1. Rb2GeBr3Cl2I (Cm), ordered, space group Cm, 50% unlike pairs: PET-MAD-S 1.6 (machine-learned potential) configurational energy relative to the ordered Cm structure containing 60% unlike pairs -1.473 meV per atom